Simulation summary

O-vacancy defect near the interface of an amorphous HfO₂ film on amorphous In₂O₃, 6.5 Å deep in the a-In₂O₃ layer measured from interface 1, bonded to 4 In by HISS (remark: one site in one model; shallow levels aren't counted; a lower structure may be missing) => q for E_VBM ≤ EF ≤ E_CBM in a-In₂O₃ 2 e